Simulation summary

InBiV2O8 in I-4, 1 + 1 superlattice by SevenNet-0+D3(BJ) (machine-learned potential) -> V/N 12.0 Å^3/atom
Cu2AlB2 in Cmmm by LDA -> DOS near E_F (about ±0.4 eV) 0.289 states/eV per atom
Mg2YSi2 in I4/mmm by WC -> DOS near E_F (about ±0.4 eV) 0.419 states/eV per atom
RuPtCuAl3 in Cmmm, 2 + 2 superlattice by r2SCAN -> heat of formation -0.73 eV atom⁻¹